DFT results

With harmonic transition-state theory on RPBE//rev-vdW-DF2, we obtain for the reaction Mo((CH<sub>3</sub>)<sub>3</sub>CN)2(N(CH<sub>3</sub>)<sub>2</sub>)2* → Mo((CH<sub>3</sub>)<sub>3</sub>CN)2(CH<sub>3</sub>NCH<sub>2</sub>)(N(CH<sub>3</sub>)<sub>2</sub>)* + H* on Mo(110) precovered with 5.7 CH<sub>3</sub> per nm² (1.75 nm² cell) (remark: getting through the layer probably has a higher barrier; may be too fast, as any rise to the separated fragments isn't counted) a log10(reaction probability per collision from the gas) at 300 °C, site blocking by the layer ignored of -60.3. Calculations on the decomposition of *RuCl₂(CO)₃ to *RuCl₂(CO)₂ and *CO on CH₃-modified Ru(0001) (CH₃ coverage 3.9 nm⁻²) (surface cell area 1.02 nm²) with harmonic transition-state theory on optB88-vdW//rev-vdW-DF2 (remark: the same calculation in rev-vdW-DF2 missed its lab check on clean surfaces' barriers; may be too fast, as any rise to the separated fragments isn't counted) yield a log10(reaction probability per collision from the gas) at 300 °C, site blocking by the layer ignored of 0.0. Calculations on the conversion of one adsorbed N<sub>2</sub>H<sub>4</sub> to 2 adsorbed NH<sub>2</sub> species on the iridium (211) surface precovered by NH at an areal density of 9.1 per nm² (1.09 nm² cell) with harmonic transition-state theory on optB88-vdW//rev-vdW-DF2 (remark: the same calculation in rev-vdW-DF2 missed its lab check on clean surfaces' barriers; the barrier may be too high, as the path starts above the reactants' lowest state; the saddle has no imaginary mode on a rigid slab; the layer rearranges into a higher form than its reference, and a lower one may exist; the barrier may be too low, as DFT didn't follow the whole path; any barrier to entering the layer is left out) yield a log10(reaction probability per collision from the gas) at 300 °C, site blocking by the layer ignored of -1.7. Calculations on the reaction Rh(EtCp)(cod)* → Rh(cyclo[C(CHCH3)CHCHCHCH])(cod)* + H* on Rh(211) precovered with 1.1 (EtCp) per nm² (1.78 nm² cell, cod: 1,5-cyclooctadiene) with harmonic transition-state theory on optB88-vdW//rev-vdW-DF2 (remark: the same calculation in rev-vdW-DF2 missed its lab check on clean surfaces' barriers; may be too fast, as any rise to the separated fragments isn't counted) yield a log10(reaction probability per collision from the gas) at 300 °C, site blocking by the layer ignored of 0.0.